Computed values

[DFT-LDA] In4HfO8 in #12: formation enthalpy = -2.34 eV per atom
[MACE-MPA-0 (machine-learned potential)] GaAl3P3Sb in #156: formation enthalpy = -0.41 eV per atom
[GGA-PBEsol] MgLu3N in #221: formation enthalpy = -0.76 eV per atom
[GGA-PBEsol] TaPt in #51: formation enthalpy = -0.65 eV per atom
[DFT-LDA] At2Br in C2: formation enthalpy = -0.37 eV per atom
[HSE] ZnPbF6 in #148 (remark: doubtful: it includes the strain energy of another functional's geometry): formation enthalpy = -2.16 eV per atom
[PET-MAD-S 1.6 (machine-learned potential)] Al5N2P3 in R3m: formation enthalpy = -0.74 eV per atom
[DFT-LDA] LaCN2Br in #11: formation enthalpy = -1.44 eV per atom
[HSE06+D3(BJ)] WTa2S5Te in #8: formation enthalpy = -1.04 eV per atom
[HSE06+D3(BJ)] Mo2SSeTe2 in #156: formation enthalpy = -0.58 eV per atom
[HSE] Ti4PdAu in #65: formation enthalpy = -0.44 eV per atom
[r²SCAN] Sc3GaN in #194: formation enthalpy = -1.17 eV per atom
[MS2] Mg3HgO4 in #215 (remark: doubtful: it includes the strain energy of another functional's geometry): formation enthalpy = -2.02 eV per atom
[r²SCAN+SOC] IrCu7 in P4/mmm: formation enthalpy = 0.05 eV per atom
[MS-PBEl] Ti2RhPtAl2 in P-6m2: formation enthalpy = -0.91 eV per atom
[HSE] Mg3S2Se in R3m (remark: doubtful: it includes the strain energy of another functional's geometry): formation enthalpy = -1.50 eV per atom